We ran r²SCAN on Na6CaLaTe2 (space group P4/nmm) and found that its magnetic moment is 0.00 μB per atom. We ran GGA-PBEsol on the (10-10) facet of Ta2IrAl3 (space group P63/mmc, hexagonal) and found that its surface energy is 2.08 J/m². We ran r2SCAN+rVV10 on ScSbSe3 (space group R3m, rhombohedral) and found that its bulk modulus is 38 GPa. When Ba2AuO4 (space group I4/mmm, tetragonal) is calculated with linear response in PBEsol, the electron-phonon coupling λ is 0.43.